Calculated properties

We ran r²SCAN+rVV10 with HSE06 band edges on cubic BAs(111)B covered by hexagonal InGaO$_{3}$(0001) and found that its valence band offset (InGaO$_{3}$ relative to BAs) is -3.77 eV and its conduction band offset (InGaO$_{3}$ relative to BAs) is -2.22 eV. We ran HSE06 with spin–orbit coupling on Zn0.125Cd0.625Mg0.25Te/In0.875Al0.125Sb on InSb(110) (remark: this method failed a lab check: barrier for electrons) and found that its conduction band offset (In$_{0.875}$Al$_{0.125}$Sb relative to Zn$_{0.125}$Cd$_{0.625}$Mg$_{0.25}$Te) is -0.533 eV. When a-Ta$_{0.7}$Zr$_{0.3}$O$_{2.35}$/Ge is calculated with dielectric-dependent PBE0 (remark: a learned potential made the glass; this method failed its lab check), the theoretical band gap of the dielectric is 5.543 eV. We ran r²SCAN+rVV10 on cubic VH$_{2}$(110) deposited on cubic InAs(110) and found that its minimum distance across the interface d$_{min}$ is 2.43 angstrom and its interface dipole (ID) is -0.55 eV. When PtTe$_{2}$/ZnPS$_{3}$ bilayer is calculated with HSE06 with r²SCAN's spin-orbit shift, the theoretical energy gap of ZnPS$_{3}$ is 3.430 eV and the theoretical energy gap of PtTe$_{2}$ is 0.646 eV. We ran r²SCAN+rVV10 on tetragonal MoSi$_{2}$(001) deposited on tetragonal Ni$_{3}$P(110) and found that its work of interfacial separation is 3.10 J/m2, its minimum distance across the interface d$_{min}$ is 2.18 angstrom and its contact potential difference V$_{CPD}$ is -0.26 eV. When an Ag(001) coating on zinc blende-structured BP(110) is calculated with r²SCAN+rVV10 with HSE06 band edges, the electron injection barrier is 1.26 eV. When Pnnm RuSb2(010) on Pnma Ca3AsN(110) is calculated with r²SCAN+rVV10, the work of interfacial separation is 0.97 J/m2, the minimum distance across the interface d$_{min}$ is 2.57 angstrom and the interface dipole (ID) is 2.47 eV.